We ran r2SCAN+SOC on Sc2SbS (R3m) and found that its electronic DOS in a window of about ±0.2 eV centered on the Fermi energy is 0.581 states/eV per atom and its Fermi velocity averaged over the Fermi surface is 3.386 10⁵ m/s.